DFT results

ordered Mg$_{0.5}$Zn$_{0.5}$S [P-4m2, No. 115] by LDA => calculated band gap 2.58 eV
ordered Zr$_{0.5}$Ti$_{0.5}$Se$_{2}$, nanosheet, biaxially strained in plane by +1% by PBEsol => work function 5.36 eV